Simulation summary

Formula & Space group & System & measured & Theory & Result \\
\hline
TiTaSb & I4/mmm & - & - & vdW-DF3-opt2 & electronic density of states near the Fermi level (within about 0.2 eV) 0.640 states/eV per atom \\
TaCrSiC3 & P3m1 & - & - & LDA & electronic density of states near the Fermi level (within about 0.2 eV) 0.481 states/eV per atom; spin polarization ratio near the Fermi energy 38.29 %; maximum local spin moment 1.551 μB \\
PtTe & R3̄m & +2.4% [11̄00] uniaxial strain & - & vdW-DF3-opt1 & electronic density of states near the Fermi level (within about 0.2 eV) 0.475 states/eV per atom; mean magnitude of the group velocity on the Fermi surface 7.842 10⁵ m/s \\
D03 Fe₃Al & - & (001) in-plane biaxial strain of +2%, no out-of-plane cell relaxation & unstrained Fe3Al (ordered bcc, Fm-3m): ordered moment = 2.14 μB (for Fe, Fe site with eight Fe neighbours) & SCAN & electronic density of states near the Fermi level (within about 0.2 eV) 0.802 states/eV per atom; mean magnitude of the group velocity on the Fermi surface 3.350 10⁵ m/s; spin polarization ratio near the Fermi energy -57.36 %; maximum local spin moment 2.639 μB; strain energy 7.949 meV per atom; avg. in-plane stress (+ = tension) 4.964 GPa \\